First-principles data

Compound & Space group & Method & Resistivity–mean free path product along the worst axis [×10⁻¹⁶ Ω m²] \\
\hline
FeCo$_6$Ga$_5$ intermetallic & Cmmm, #65 & r²SCAN & 105 \\